interstitial H in a stack of orthorhombic Hf0.5Zr0.5O2 between TiN(111) electrodes with 5.6 more O per nm², 5.6 Å from the electrode's outer plane at interface 1, in the orthorhombic Hf0.5Zr0.5O2, 6.3×10¹³ per cm² by LAK (remark: one site in one model) => electrons donated by the defect to the electrode (Bader) -0.40, hydrogen Bader charge -0.57 e
La_Hf in the TiN(001)/m-HfO2(010)/TiN(001) stack with 3.7 excess O per nm², 2.8 Å from the electrode's outer plane at interface 1, at a site bonded to 6 O, 9.4×10¹³ per cm² by DFT (r2SCAN) (remark: one site in one model) => electrons donated by the defect to the electrode (Bader) -0.24, minimum bond length at the La atom (La–O bond) 2.25 angstrom, lanthanum Bader charge 2.15 e